amorphous Ta$_2$O$_5$ film surface with an areal OH density of 4.7/nm², reaction O-H* + HfCl4 → O-HfCl3* + HCl at a full inhibitor layer of butanethiol (bound by BuSH + OH* → C4H9S* + H2O; 3.1 per nm²), less one molecule per cell,, 10 Pa gas pressure, 1.27 nm² cell by transition-state theory on r2SCAN+rVV10 (remark: not checked against measurements; one patch of a glass that a learned potential made; the separated products may be too high; the slab has a lower form; with estimated vibrations) → Arrhenius activation energy for desorption of the gaseous product at 250 °C 0.33 eV, log10 of the pre-exponential of the product desorption step in s⁻¹ at 250 °C 15.5, common logarithm of k$_{des}$ in s⁻¹ for the volatile product at 250 °C 12.3
amorphous Si$_3$N$_4$ with surface densities of 4.3 NH$_2$ and 4.3 NH per nm², reaction N-H* + SiMe3(NMe2) → N-SiMe3* + HNMe2 (SiMe3(NMe2) = (dimethylamino)trimethylsilane), 10 Pa gas pressure, 1.16 nm² cell by transition-state theory on optB88-vdW//r2SCAN+rVV10 (remark: not checked against measurements; its edge-sharing tetrahedra may be unusually reactive; one patch of a glass that a learned potential made; the slab has a lower form) → Arrhenius activation energy for desorption of the gaseous product at 250 °C 0.48 eV, common logarithm of k$_{des}$ in s⁻¹ for the volatile product at 250 °C 11.4
amorphous SiO$_2$ film surface with an areal OH density of 4.1/nm², reaction O-H* + MoCp2H2 → O-MoH(C5H5)2* + H2 (MoCp2H2 = bis(cyclopentadienyl)dihydridomolybdenum) at a full inhibitor layer of bis(dimethylamino)dimethylsilane (bound by SiMe2(NMe2)2 + H* → SiC4H12N* + C2H7N; 2.1 per nm²), less one molecule per cell,, 10 Pa gas pressure, 1.45 nm² cell by transition-state theory on optB88-vdW//r2SCAN+rVV10 (remark: not checked against measurements; one patch of a glass that a learned potential made; the reference layer relaxed to a lower form; the slab has a lower form; with estimated vibrations) → Arrhenius activation energy for desorption of the gaseous product at 250 °C 0.04 eV, common logarithm of k$_{des}$ in s⁻¹ for the volatile product at 250 °C 11.9
amorphous HfO$_2$ film surface with an areal OH density of 6.7/nm², reaction O-H* + Si(nPr)(OMe)3 → O-Si(nPr)(OMe)2* + MeOH (Si(nPr)(OMe)3 = trimethoxy(propyl)silane), 10 Pa gas pressure, 1.19 nm² cell by transition-state theory on optB88-vdW//r2SCAN+rVV10 (remark: not checked against measurements; one patch of a glass that a learned potential made; other bonds change too) → Arrhenius activation energy for desorption of the gaseous product at 250 °C 0.69 eV, common logarithm of k$_{des}$ in s⁻¹ for the volatile product at 250 °C 10.8